{"compound": "CuAgCs2O4", "space_group": "Amm2", "system": "(010) surface, 13.0 Å thick film", "method": "DFT-r2SCAN", "specific surface energy [J/m^2]": 0.21}
{"compound": "Zn2Au3Ti", "space_group": "P4/mmm", "system": "(110) surface, 8.6 Å thick film", "method": "DFT-HSE06", "remark": "doubtful: it includes the strain energy of another functional's geometry", "specific surface energy [J/m^2]": 1.11}
{"compound": "Mg3Y2Au4", "space_group": "P-3m1", "system": "(0001) surface, 9.5 Å film", "method": "DFT-HSE06", "remark": "doubtful: it includes the strain energy of another functional's geometry", "specific surface energy [J/m^2]": 0.72}
{"compound": "Bi2Ag2Ba", "space_group": "P4/nmm", "system": "(100) surface, 7.4 Å thick film", "method": "r²SCAN+SOC", "remark": "doubtful: it includes the strain energy of another functional's geometry", "specific surface energy [J/m^2]": 0.52}
{"compound": "SnLiS2", "space_group": "R-3m", "system": "(11-20) surface, 9.4 Å thick film", "method": "DFT-r2SCAN", "specific surface energy [J/m^2]": 0.15}
{"compound": "lithium borocarbide", "space_group": "P63/mmc", "system": "(11-20) surface, 6.9 Å thick film", "method": "revTPSS", "remark": "doubtful: it includes the strain energy of another functional's geometry", "specific surface energy [J/m^2]": 2.79}
{"compound": "Heusler Co2TiGe", "system": "(110) surface, 8.2 Å thick film", "method": "SevenNet-l3i5 (machine-learned potential)", "specific surface energy [J/m^2]": 1.57}
{"compound": "Ag2Ti", "space_group": "P6/mmm", "system": "(10-11) surface, 8.9 Å thick film", "method": "HISS", "remark": "doubtful: it includes the strain energy of another functional's geometry", "specific surface energy [J/m^2]": 1.17}
{"compound": "PdPtTe2Se2", "space_group": "Pc", "system": "(010) surface, 19.6 Å thick film", "method": "SevenNet-0 (machine-learned potential)", "specific surface energy [J/m^2]": 0.10}
{"compound": "RuNb4", "space_group": "C2/m", "system": "(100) surface, 12.9 Å thick film", "method": "WC", "remark": "doubtful: it includes the strain energy of another functional's geometry", "specific surface energy [J/m^2]": 3.16}
{"compound": "Al5PdCo4", "space_group": "P4/mmm", "system": "(110) surface, 7.9 Å thick film", "method": "WC", "remark": "doubtful: it includes the strain energy of another functional's geometry", "specific surface energy [J/m^2]": 2.36}
{"compound": "RuTa5", "space_group": "Cmmm", "system": "(010) surface, 20.5 Å thick film", "method": "PET-MAD-S 1.6 (machine-learned potential)", "specific surface energy [J/m^2]": 2.90}